Computed values

- TlSe-type In$_{0.5}$Ga$_{0.5}$Se(100) surface in I4/mcm, tetragonal, film thickness 8.1 Å: LDA surface energy 0.2 J/m²
- Hf4Ti2CN5 in P3m1, neutral N vacancy (site 1 of 5), 48-atom cell: r2SCAN+SOC density of states within about 0.4 eV of the Fermi level 0.318 states/eV per atom
- orthorhombic Ta$_3$Ru$_4$Cu in Pmmm, orthorhombic, $\mathrm{B_{i}}^{×}$, 32-atom host supercell, chemical potentials taken from the elemental phases: PET-OMAD-S (machine-learned potential) formation energy 0.4 eV
- monoclinic In$_3$Ga$_3$As$_4$Sb$_2$ in Pm, monoclinic, $\mathrm{Ga_{Sb}}^{×}$ (next to 1 Ga and 3 In), 24-atom host supercell, chemical potentials taken from the elemental phases: r2SCAN (remark: doubtful) formation energy 1.0 eV
- PtPd2Ge4 in R-3m, (11-20) surface, 3.9 Å film: HSE06 calculated band gap 0.0 eV
- hexagonal Ti$_6$SnSb$_2$ in P$\bar{6}$2m, hexagonal: r2SCAN lattice constant a 7.202 Å, lattice constant c 3.807 Å, density 6.307 g/cm³, mean distance to the nearest neighbour 2.749 Å, shortest distance between two atoms 2.652 Å
- hexagonal FeNi$_2$ in P$\bar{6}$2m, hexagonal, $\mathrm{Co_{Fe}}$ (site 1 of 2), site fraction 1/9: HSE06 (remark: doubtful: the cells may be in different spin or electronic states, so their differences needn't come from the stated change) density of states within about 0.4 eV of the Fermi level 0.237 states/eV per atom, spin polarisation near the Fermi level 4.77 %, net spin moment of the cell 41.23 μB, largest spin moment on one atom 3.402 μB
- Pt3Se4Te2 in Cm, sheet, 1 layer: r2SCAN+D3(BJ) cleavage energy 0.5 J/m²
- Zr4CoPt in P4/mcc: PBEsol lowest optical phonon at the zone centre (negative if imaginary) 79.17 cm⁻¹
- trigonal RuAgCu$_2$(11$\bar{2}$0) surface in P3m1, trigonal, film thickness 8.0 Å: LDA (remark: doubtful) largest spin moment on one atom 0.001 μB
- monoclinic RbEuAsS$_3$ in P2$_1$/c, monoclinic: PBEsol+U largest spin moment on one atom 6.730 μB
- TiWCo3Al3 in P-4m2, neutral Ti vacancy, 32-atom cell: PBEsol+DMFT largest lasting moment of a d shell in the paramagnet 0.454 μB, largest instantaneous moment of a d shell 1.668 μB